Simulation summary

## Ba$_{4}$Pd (P2/m)
r²SCAN+rVV10 results
formation energy: -0.3 eV per atom

## Ba9Ca17PdO27 (Cm), no spin
r²SCAN0 results
calculated band gap: 4.0 eV

## WMoB (Fmmm), (100) facet
the study of adsorption in HSE06+D4 (starting from r²SCAN's structures) results
adsorption energy of H by HSE06+D4: -1.21 eV

## Ba4InI3 (Pm-3m), (100) surface
r²SCAN+rVV10 results
surface energy: 0.4 J/m²

## PbNb2O6 (Pnma)
the study of doping limits (r²SCAN, against HSE06's band edges) results
n-type doping limit below the conduction-band bottom: 0.25 eV
p-type doping limit above the valence-band top: 1.15 eV

## FeNiPt$_{2}$ (P4/mmm), (101) facet
r2SCAN meta-GGA results
surface energy: 2.2 J/m²

## SrAs$_{2}$P (C2/m)
r²SCAN+rVV10 results
elongation of the equilibrium shape: 1.07
flatness of the equilibrium shape: 1.206
share of the equilibrium shape on its main form of face: 38 %
mean surface energy of the equilibrium shape: 0.69 J/m²
formation energy of a 5 nm particle: -0.617 eV per atom
sphericity of the equilibrium shape: 0.91

## HT-clinoenstatite magnesium metasilicate
r²SCAN (on a learned potential's structures, which DFT didn't relax again where its forces were small, with any size correction from that potential's own relaxations) results
migration barrier for interstitial Cu along the easiest path: 0.271 eV